Computed values

ωB97M-V/SMD//B3LYP-D4 with no outer waters predicts that aqueous [Sr(C6H5O7)(OH)(H2O)4]²⁻ (distorted square antiprismatic, singlet, ligand bound by 1 alcohol OH and 2 carboxyl O, protonated at coordinated alcohol O; ligand, in any protonation state: citrate) has a smallest Sr–O_carboxyl WBI of 0.05, a highest Sr–O(carboxyl) Wiberg bond order of 0.07, a WBI(Sr–OH), ligand alcohol of 0.04, a Wiberg index W_Sr–OH of 0.05, a lowest Sr–OH2 Wiberg bond index of 0.04 and a largest Sr–water Wiberg bond order of 0.05.